DFT results

| compound | symmetry | functional | remark | energy of mixing from CsRbClBr and CsRbClI in the P4mm structure [meV/atom] |
|---|---|---|---|---|
| Cs₃Rb₃Cl₃I₂Br | Cmm2 | r2SCAN | doubtful: it includes the strain energy of another functional's geometry | 4.737 |